Computed values

r2SCAN+rVV10 gives LaBiOS2 [R-3m] a density ρ of 6.18 g/cm³, an energy above the convex hull of competing phases of 31 meV per atom and a cohesive energy of the solid of 5.09 eV per atom.

r2SCAN+rVV10 gives rhombohedral Cs2Ni9In7Sb4 [R-3m] a density ρ of 7.45 g/cm³, an energy above the convex hull of competing phases of 43 meV per atom, a cohesive energy of the solid of 3.70 eV per atom and a density of states at the Fermi level of 0.54 per eV per atom.

r2SCAN gives tetragonal Zn3GeAs2S2 [P-4m2] a density ρ of 4.76 g/cm³, an energy above the convex hull of competing phases of 30 meV per atom and a cohesive energy of the solid of 3.05 eV per atom.

r2SCAN+rVV10 predicts that tetragonal Ag4PbMg13In2Te20 [I-4] has a density ρ of 4.63 g/cm³ and a cohesive energy of the solid of 3.10 eV per atom.

r2SCAN predicts that trigonal Sr4ZrIr2O9 [P321] has a density ρ of 7.19 g/cm³, an energy above the convex hull of competing phases of 52 meV per atom and a cohesive energy of the solid of 5.79 eV per atom.

r2SCAN gives cubic AgVF6 [Ia-3] a density ρ of 4.36 g/cm³, an energy above the convex hull of competing phases of -55 meV per atom and a cohesive energy of the solid of 4.13 eV per atom.

r2SCAN+rVV10 predicts that triclinic BaB38N38 [P-1] has a density ρ of 2.01 g/cm³, an energy above the convex hull of competing phases of 48 meV per atom and a cohesive energy of the solid of 6.85 eV per atom.

r2SCAN predicts that CsPb26Se26Br [Fm-3m] has a density ρ of 7.82 g/cm³, an energy above the convex hull of competing phases of 26 meV per atom and a cohesive energy of the solid of 3.31 eV per atom.

r2SCAN gives trigonal Y23Ir20 [P-3m1] a density ρ of 10.78 g/cm³ and a density of states at the Fermi level of 0.24 per eV per atom.

r2SCAN gives triclinic GdMg11FeSi11O36 [P1] a density ρ of 3.50 g/cm³, an energy above the convex hull of competing phases of 177 meV per atom and a cohesive energy of the solid of 5.89 eV per atom.

r2SCAN+rVV10 predicts that tetragonal MgCd2ZnTe4 [I-42m] has a density ρ of 5.26 g/cm³, an energy above the convex hull of competing phases of 9 meV per atom and a cohesive energy of the solid of 2.66 eV per atom.

r2SCAN predicts that tetragonal NaYIr3Si3 [P4/nmm] has a density ρ of 9.25 g/cm³, a cohesive energy of the solid of 6.00 eV per atom and a density of states at the Fermi level of 0.269 per eV per atom.

r2SCAN gives rhombohedral AuIn15Sn16O56 [R-3m] a density ρ of 7.29 g/cm³, an energy above the convex hull of competing phases of 120 meV per atom and a cohesive energy of the solid of 4.54 eV per atom.

r2SCAN gives Hf2NbC3 [P-3m1] a density ρ of 11.17 g/cm³, an energy above the convex hull of competing phases of 0 meV per atom, a cohesive energy of the solid of 7.95 eV per atom and a density of states at the Fermi level of 0.25 per eV per atom.

r2SCAN gives Zr28Ti8In9Pb4C20Bi7Te [Cm] a density ρ of 7.45 g/cm³, an energy above the convex hull of competing phases of 54 meV per atom, a cohesive energy of the solid of 5.95 eV per atom and a density of states at the Fermi level of 0.28 per eV per atom.

r2SCAN gives NaLi3Mo6Se8 [R-3] a density ρ of 5.97 g/cm³, an energy above the convex hull of competing phases of 15 meV per atom and a cohesive energy of the solid of 4.20 eV per atom.

r2SCAN+rVV10 predicts that rhombohedral RbKSn2O3 [R-3m] has a density ρ of 4.47 g/cm³ and a cohesive energy of the solid of 4.08 eV per atom.

r2SCAN predicts that zinc-blende ZnTe has a density ρ of 5.61 g/cm³, an energy above the convex hull of competing phases of -402 meV per atom and a cohesive energy of the solid of 2.44 eV per atom. When it is measured, the density is 5.67 g/cm³ (cubic, single crystal) and the cohesive energy is 109 kcal/mol (ZnS type, atomization enthalpy at 298 K, thermochemical cycle).

r2SCAN+rVV10 predicts that tetragonal NaHg2GaTe4 [I-42m] has a density ρ of 6.10 g/cm³, an energy above the convex hull of competing phases of 30 meV per atom and a cohesive energy of the solid of 2.35 eV per atom.

r2SCAN predicts that tetragonal Ta3Fe5Be2 [P4/mbm] has a density ρ of 11.54 g/cm³, an energy above the convex hull of competing phases of 111 meV per atom, a cohesive energy of the solid of 5.53 eV per atom and a density of states at the Fermi level of 0.78 per eV per atom.

r2SCAN gives TiNbO3(PO4) [P1] a density ρ of 4.11 g/cm³ and a cohesive energy of the solid of 6.28 eV per atom.

r2SCAN predicts that tetragonal Mg9PdSi10P20 [I-4] has a density ρ of 2.46 g/cm³ and a cohesive energy of the solid of 3.82 eV per atom.

r2SCAN+rVV10 predicts that tetragonal NaLiNi3Ga5 [P4/nmm] has a density ρ of 6.71 g/cm³, an energy above the convex hull of competing phases of 90 meV per atom, a cohesive energy of the solid of 3.55 eV per atom and a density of states at the Fermi level of 0.35 per eV per atom.

PBEsol gives Ta4RePt2 [I4/mmm] a density ρ of 18.70 g/cm³, an energy above the convex hull of competing phases of 59 meV per atom and a density of states at the Fermi level of 0.47 per eV per atom.